Simulation summary

| compound | functional | remark | ion-clamped dielectric constant | ε(0) |
|---|---|---|---|---|
| amorphous Y<sub>2</sub>O<sub>3</sub>–Al<sub>2</sub>O<sub>3</sub>–ZrO<sub>2</sub>–HfO<sub>2</sub> (58.8 mol% Y<sub>2</sub>O<sub>3</sub>, 9.2 mol% Al<sub>2</sub>O<sub>3</sub>, 16.8 mol% ZrO<sub>2</sub>, 15.1 mol% HfO<sub>2</sub>) | r²SCAN+rVV10 | a learned potential made the glass | 3.93 | 18.5 |
| amorphous SiO<sub>2</sub>-ZnO (molar ratio 83:17) | r²SCAN+rVV10 | a learned potential made the glass; the cells have voids | 2.25 | 4.87 |
| amorphous (SiO<sub>2</sub>)<sub>0.592</sub>(CaO)<sub>0.408</sub> | r²SCAN+rVV10 | a learned potential made the glass | 2.57 | 8.02 |
| amorphous Al<sub>2</sub>O<sub>3</sub>–Lu<sub>2</sub>O<sub>3</sub>–HfO<sub>2</sub>–SiO<sub>2</sub> (40.9 mol% Al<sub>2</sub>O<sub>3</sub>, 16.5 mol% Lu<sub>2</sub>O<sub>3</sub>, 28.3 mol% HfO<sub>2</sub>, 14.2 mol% SiO<sub>2</sub>) | r²SCAN+rVV10 | a learned potential made the glass | 3.28 | 11.8 |
| amorphous Te<sub>63</sub>As<sub>22</sub>Ge<sub>15</sub> | r²SCAN+rVV10 | a learned potential made the glass | 16.2 | 25.9 |
| glassy silicon boron calcium oxynitride (Si$_{0.78}$B$_{0.14}$Ca$_{0.08}$O$_{0.293}$N$_{1.038}$) | r²SCAN+rVV10 | a learned potential made the glass | 3.66 | 8.43 |
| amorphous Si54Ca35La11 oxide | r²SCAN+rVV10 | a learned potential made the glass | 2.79 | 9.50 |
| amorphous S<sub>50</sub>As<sub>32</sub>Ge<sub>18</sub> | r²SCAN+rVV10 | a learned potential made the glass | 6.26 | 8.56 |
| amorphous S<sub>50</sub>Ge<sub>35</sub>Te<sub>15</sub> | r²SCAN+rVV10 | a learned potential made the glass | 6.37 | 10.6 |
| amorphous Hf85Si15 oxynitride with 22% N | r²SCAN+rVV10 | a learned potential made the glass | 4.64 | 19.3 |
| amorphous Ta48W26Ge17Ti9 oxide | r²SCAN+rVV10 | a learned potential made the glass; the cells have voids | 3.85 | 15.9 |
| amorphous Te<sub>51</sub>Sb<sub>18</sub>Se<sub>17</sub>Ge<sub>14</sub> | r²SCAN+rVV10 | a learned potential made the glass | 14.3 | 29.9 |
| amorphous ZrO<sub>2</sub>–TiO<sub>2</sub>–Y<sub>2</sub>O<sub>3</sub> (63.7 mol% ZrO<sub>2</sub>, 24.6 mol% TiO<sub>2</sub>, 11.7 mol% Y<sub>2</sub>O<sub>3</sub>) | r²SCAN+rVV10 | a learned potential made the glass | 4.77 | 24.8 |
| amorphous ZrO<sub>2</sub>–Bi<sub>2</sub>O<sub>3</sub>–TeO<sub>2</sub> (48.2 mol% ZrO<sub>2</sub>, 20.5 mol% Bi<sub>2</sub>O<sub>3</sub>, 31.3 mol% TeO<sub>2</sub>) | r²SCAN+rVV10 | a learned potential made the glass | 4.54 | 22.9 |
| amorphous Si<sub>0.68</sub>Ca<sub>0.32</sub>O<sub>1.26</sub>N<sub>0.28</sub> | r²SCAN+rVV10 | a learned potential made the glass | 2.78 | 8.26 |
| amorphous Si60Al40 oxide | r²SCAN+rVV10 | a learned potential made the glass | 2.30 | 4.93 |
| amorphous Si<sub>0.95</sub>Mg<sub>0.05</sub>O<sub>1.59</sub>N<sub>0.24</sub> | r²SCAN+rVV10 | a learned potential made the glass; the cells have voids | 2.42 | 4.73 |
| amorphous Si<sub>0.64</sub>Al<sub>0.36</sub>O<sub>0.64</sub>N<sub>0.79</sub> | r²SCAN+rVV10 | a learned potential made the glass | 3.41 | 7.99 |
| amorphous Te<sub>53</sub>Ge<sub>25</sub>S<sub>17</sub>Sb<sub>5</sub> | r²SCAN+rVV10 | a learned potential made the glass | 12.8 | 23.9 |
| amorphous HfO<sub>2</sub>–SrO–SiO<sub>2</sub>–ZrO<sub>2</sub> (52 mol% HfO<sub>2</sub>, 19 mol% SrO, 18 mol% SiO<sub>2</sub>, 11 mol% ZrO<sub>2</sub>) | r²SCAN+rVV10 | a learned potential made the glass | 3.69 | 14.8 |
| amorphous Si92Ge8 oxide | r²SCAN+rVV10 | a learned potential made the glass; the cells have voids | 2.18 | 3.95 |
| amorphous Si40Te60 | r²SCAN+rVV10 | a learned potential made the glass | 9.08 | 11.5 |
| amorphous Al<sub>2</sub>O<sub>3</sub>–MgO–HfO<sub>2</sub>–Y<sub>2</sub>O<sub>3</sub> (28.8 mol% Al<sub>2</sub>O<sub>3</sub>, 32.9 mol% MgO, 30.1 mol% HfO<sub>2</sub>, 8.2 mol% Y<sub>2</sub>O<sub>3</sub>) | r²SCAN+rVV10 | a learned potential made the glass | 3.37 | 14.1 |
| amorphous ZrO<sub>2</sub>–SiO<sub>2</sub>–SrO (60 mol% ZrO<sub>2</sub>, 27 mol% SiO<sub>2</sub>, 13 mol% SrO) | r²SCAN+rVV10 | a learned potential made the glass | 3.74 | 15.7 |
| amorphous Hf<sub>0.6</sub>Sc<sub>0.3</sub>Al<sub>0.1</sub>O<sub>1.08</sub>N<sub>0.48</sub> | r²SCAN+rVV10 | a learned potential made the glass | 5.10 | 21.7 |
| amorphous Si56B44 oxynitride with 22% N | r²SCAN+rVV10 | a learned potential made the glass | 2.43 | 4.24 |
| amorphous Hf<sub>0.78</sub>La<sub>0.22</sub>O<sub>0.87</sub>N<sub>0.68</sub> | r²SCAN+rVV10 | a learned potential made the glass | 5.61 | 25.9 |
| amorphous Zn64Al31In5 oxide | r²SCAN+rVV10 | a learned potential made the glass | 3.53 | 10.9 |
| amorphous As<sub>46</sub>Se<sub>34</sub>Ge<sub>20</sub> | r²SCAN+rVV10 | a learned potential made the glass | 10.2 | 14.1 |
| amorphous B<sub>2</sub>O<sub>3</sub>–SiO<sub>2</sub>–Y<sub>2</sub>O<sub>3</sub> (49.6 mol% B<sub>2</sub>O<sub>3</sub>, 37.4 mol% SiO<sub>2</sub>, 13 mol% Y<sub>2</sub>O<sub>3</sub>) | r²SCAN+rVV10 | a learned potential made the glass | 2.54 | 5.69 |
| amorphous Al<sub>2</sub>O<sub>3</sub>–MgO–TiO<sub>2</sub> (40.8 mol% Al<sub>2</sub>O<sub>3</sub>, 29.6 mol% MgO, 29.6 mol% TiO<sub>2</sub>) | r²SCAN+rVV10 | a learned potential made the glass | 3.32 | 12.0 |
| amorphous Zn62Al38 oxide | r²SCAN+rVV10 | a learned potential made the glass | 3.38 | 11.3 |